Simulation summary

Mo(110)-(2×1) with 0.5 ML of O in threefold hollow sites, surface Mo atom (bonded to O and 10 Mo, and to C and O of the adsorbate; 1.1 Å below the adsorbate-free surface's top heavy atom; one of 2 alike) beside reacted Mo(CO)6 (split into C5MoO5 (on Mo and O) and CO (on Mo)), coverage 0.89 per nm² by PBEsol ΔSCF on r²SCAN+rVV10 geometries (remark: its lab check passed, but had no case like this; other products may be lower) => Mo 3d5/2 BE (vs. E_F, one-point calibration to experiment) 228.04 eV, ΔBE(Mo 3d5/2) vs. the substrate peak 0.15 eV
bare, unpassivated (001) surface of the C54 polymorph of TiSi2, Mo atom (in ClMoO2; bonded to 2 O and Cl, and to 2 Si and Ti of the surface) of reacted MoO2Cl2 (split into ClMoO2 (on Si and Ti) and Cl (on Ti)), coverage 0.64 per nm² by r²SCAN ΔSCF on r²SCAN+rVV10 geometries (remark: its lab check passed, but had no case like this; the thin slab distorts; the surface is metastable, as it has a lower form; its calibration, in a metal, may not carry over; other products may be lower; less sure for a transition metal in a compound) => Mo 3d5/2 BE (vs. E_F, one-point calibration to experiment) 228.61 eV